First-principles data

* Ho3SbO3 in #12: DFT-HSE06 bulk modulus calculated with the HSE06 hybrid functional 111 GPa, shear modulus (HSE06) 51 GPa, E (HSE06) 134 GPa
* Na3InP2 in #14: DFT-HSE06 bulk modulus calculated with the HSE06 hybrid functional 38 GPa, shear modulus (HSE06) 21 GPa, E (HSE06) 53 GPa